Computed values

At the DFT (PBEsol) level, neutral oxygen at an interstitial site in tetragonal Ca2Ir2GaSi (P4mm, #99) (24-atom host supercell) shows a density of electronic states g(E) within roughly 0.4 eV on either side of the Fermi level of 0.409 states/eV per atom.
According to r2SCAN+SOC, Au substituting for Cu (next to 8 Cu) in beta1-Cu3Al (Fm-3m) (1 in 24) has a density of electronic states g(E) within roughly 0.4 eV on either side of the Fermi level of 0.264 states/eV per atom.
At the MACE-MPA-0 (machine-learned potential) level, orthorhombic La3Ag3Ga6AlIn2 (F222, #22) shows a volume of 21.9 Å³/atom.
According to DFT-LDA, a neutral niobium monovacancy in trigonal NbWTe4 (P-3m1, #164) (48-atom host supercell) (remark: doubtful: the cells may differ in a second way, such as a distortion that only some of them made, so their differences needn't come from the stated change) has a density of electronic states g(E) within roughly 0.4 eV on either side of the Fermi level of 0.432 states/eV per atom.